First-principles data

Q: What does PBE+D3(BJ) give for monoclinic GaInTe₂ in Pm?
A: The mean distance from the Te site to its 3 nearest neighbours is 2.773 Å.

Q: What does PBE+D3(BJ) give for Hf2ZrSnTe8 in P2/m?
A: The mean distance from the Te site to its 3 nearest neighbours is 2.904 Å.